Computed values

CaRhCl$_{6}$ (R-3, no. 148) was studied in DFT-r2SCAN, where its density of states within about 0.2 eV of the Fermi level equals 0.805 states/eV per atom. AgAl$_{4}$ (R-3m, no. 166) was studied in DFT-r2SCAN, where its density of states within about 0.2 eV of the Fermi level equals 0.298 states/eV per atom. LuTi2Ir2 (I4/mmm) was studied in HSE12, where its density of states within about 0.2 eV of the Fermi level equals 0.653 states/eV per atom. Within DFT-PBEsol, MnFePd2Ni4 (P4/mmm) (+1% biaxial strain in the (001) plane, other dimensions held) is found to have a density of states within about 0.2 eV of the Fermi level of 0.706 states/eV per atom, a spin polarisation near the Fermi level of -40.75 %, a largest spin moment on one atom of 3.475 μB, an energy relative to the unstrained cell of 2.701 meV/atom and a mean in-plane stress, positive in tension of 4.235 GPa. Ca$_{3}$Ga$_{4}$Si$_{2}$ (C2/m, no. 12) (+2% uniaxial strain along [100]) was studied in DFT-r2SCAN, where its density of states within about 0.2 eV of the Fermi level equals 0.262 states/eV per atom, its energy relative to the unstrained cell equals 2.130 meV/atom and its uniaxial stress, positive in tension equals 1.635 GPa. Within optB88-vdW, Ti$_{2}$V$_{2}$C$_{3}$N (R-3m, no. 166) is found to have a density of states within about 0.2 eV of the Fermi level of 0.471 states/eV per atom. Sc$_{2}$Cr$_{2}$CSi$_{2}$ (C2/m, no. 12) (at 8 GPa) was studied in DFT-r2SCAN, where its density of states within about 0.2 eV of the Fermi level equals 0.324 states/eV per atom. Within DFT-r2SCAN, Hf$_{4}$Fe$_{3}$Pt (P4/mmm, no. 123) is found to have a density of states within about 0.2 eV of the Fermi level of 0.419 states/eV per atom. ZrFeRu$_{4}$ (F-43m, no. 216) (on the lattice of ZrFeCo4) was studied in GAM, where its density of states within about 0.2 eV of the Fermi level equals 0.920 states/eV per atom, its spin polarisation near the Fermi level equals -11.44 % and its largest spin moment on one atom equals 3.146 μB. PtCoAl (P6$_{3}$/mmc, no. 194) was studied in DFT-HSE06, where its density of states within about 0.2 eV of the Fermi level equals 0.321 states/eV per atom, its spin polarisation near the Fermi level equals -22.85 % and its largest spin moment on one atom equals 1.792 μB. Ta$_{3}$W$_{2}$Mo$_{3}$ (Pmmm, no. 47) (-1% biaxial strain in the (001) plane) was studied in rev-vdW-DF2, where its density of states within about 0.2 eV of the Fermi level equals 0.506 states/eV per atom, its energy relative to the unstrained cell equals 4.980 meV/atom and its mean in-plane stress, positive in tension equals -4.803 GPa. Within DFT-r2SCAN, Zr3Ni2Cu (P4/mmm) is found to have a density of states within about 0.2 eV of the Fermi level of 1.143 states/eV per atom. Lu$_{4}$ZrAg$_{5}$ (P4/mmm, no. 123) (on the lattice of Sc4ZrAg5) was studied in r2SCAN+SOC, where its density of states within about 0.2 eV of the Fermi level equals 0.696 states/eV per atom. Within DFT-r2SCAN, Fe$_{3}$Ni (Cmmm, no. 65) (remark: doubtful: two programs disagree under PBEsol) is found to have a density of states within about 0.2 eV of the Fermi level of 0.741 states/eV per atom. BaSrIn2 (R3m) was studied in DFT (LDA), where its density of states within about 0.2 eV of the Fermi level equals 0.367 states/eV per atom and its mean Fermi velocity equals 2.690 10⁵ m/s. Within rev-vdW-DF2, dimercury diiodide (HgI) (F-43m, no. 216) (at 0.5 GPa) is found to have a density of states within about 0.2 eV of the Fermi level of 0.803 states/eV per atom, a mean Fermi velocity of 3.689 10⁵ m/s and an enthalpy relative to the I4/mmm structure of 360.2 meV/atom. Ga2B2N3P (R3m) (on the lattice of In2B2N3P) was studied in r2SCAN+rVV10, where its density of states within about 0.2 eV of the Fermi level equals 0.115 states/eV per atom. Within r2SCAN+SOC, NbAl$_{6}$ (C2/m, no. 12) is found to have a density of states within about 0.2 eV of the Fermi level of 0.457 states/eV per atom. RuCo$_{6}$Ag$_{3}$ (P3m1, no. 156) was studied in DFT-HSE06, where its density of states within about 0.2 eV of the Fermi level equals 0.288 states/eV per atom, its spin polarisation near the Fermi level equals -22.35 % and its largest spin moment on one atom equals 2.250 μB. Within DFT-PBEsol, Co$_{2}$LiSi (Fm-3m, no. 225) (on the lattice of Co2FeSi) is found to have a density of states within about 0.2 eV of the Fermi level of 0.676 states/eV per atom, a mean Fermi velocity of 3.432 10⁵ m/s, a shear modulus (Hill average) of 100.2 GPa, a Young's modulus (Hill average) of 240.0 GPa, an elastic constant C11 of 248.4 GPa and an elastic constant C12 of 73.87 GPa. Within DFT-PBEsol, FeNi$_{4}$Zn$_{2}$Sn (P4/mmm, no. 123) (on the lattice of FeIr4Zn2Sn) is found to have a density of states within about 0.2 eV of the Fermi level of 0.882 states/eV per atom, a spin polarisation near the Fermi level of -39.58 %, a largest spin moment on one atom of 2.988 μB, a magnetocrystalline anisotropy (positive for an easy axis) of 0.023 meV/atom, a magnetocrystalline anisotropy per volume (positive for an easy axis) of 0.256 MJ/m³ and an orbital moment of the most magnetic element of 0.075 μB. Ru$_{7}$Ag (Fmm2, no. 42) was studied in DFT-PBEsol, where its density of states within about 0.2 eV of the Fermi level equals 1.066 states/eV per atom. Within DFT (LDA), gamma-TiCu (+1.5% shear strain between [001] and [100]) is found to have a density of states within about 0.2 eV of the Fermi level of 0.582 states/eV per atom, a mean Fermi velocity of 4.032 10⁵ m/s, an energy relative to the unstrained cell of 0.958 meV/atom and a shear stress of 1.506 GPa. Within DFT (LDA), MgAuAs (P6$_{3}$/mmc, no. 194) (on the lattice of MgAuP) is found to have a density of states within about 0.2 eV of the Fermi level of 0.184 states/eV per atom. Within optB88-vdW, TiGe$_{3}$ (Cmcm, no. 63) is found to have a density of states within about 0.2 eV of the Fermi level of 0.387 states/eV per atom. Within SG4, Hg3Mg2Te5 (R-3m) (remark: doubtful: the k-mesh, or the interpolation on it, may be too coarse) is found to have a density of states within about 0.2 eV of the Fermi level of 0.463 states/eV per atom. Within DFT-r2SCAN, Sr$_{2}$RhFeSn$_{2}$ (P-4m2, no. 115) (remark: not the ground state) is found to have a density of states within about 0.2 eV of the Fermi level of 0.608 states/eV per atom, a spin polarisation near the Fermi level of 2.36 % and a largest spin moment on one atom of 2.767 μB. CaAg$_{2}$Ga$_{3}$ (P6/mmm, no. 191) (on the lattice of SrAg2Ga3) was studied in AM05, where its density of states within about 0.2 eV of the Fermi level equals 0.304 states/eV per atom. IrO6Sr2Zr (C2/m, No. 12) (pressurized to 4 GPa) was studied in DFT (LDA), where its density of states within about 0.2 eV of the Fermi level equals 0.538 states/eV per atom and its largest spin moment on one atom equals 0.000 μB. V$_{4}$Zr (I4/m, no. 87) was studied in SG4, where its density of states within about 0.2 eV of the Fermi level equals 1.608 states/eV per atom. Within AM05, Ru$_{3}$CuGa$_{4}$ (R-3m, no. 166) (at 4 GPa) is found to have a density of states within about 0.2 eV of the Fermi level of 0.270 states/eV per atom. Nb2Ag (P4/nmm) was studied in DFT-HSE06, where its density of states within about 0.2 eV of the Fermi level equals 0.555 states/eV per atom.